Simulation summary

| Formula | Case | Theory | Remark | Work function with the adsorbate [eV] |
|---|---|---|---|---|
| bare Cu(111) surface | reacted SbH3 (split into H2Sb (on Cu) and H (on Cu)), coverage = 1.14/nm2 | r²SCAN on r²SCAN+rVV10 geometries | other products may be lower | 4.48 |
| Ir(111), with a quarter layer of O in fcc hollows (2×2) | intact adsorbed MoOCl4, coverage 0.98 per nm² | r²SCAN on r²SCAN+rVV10 geometries | at best metastable, as a reacted form is lower | 6.20 |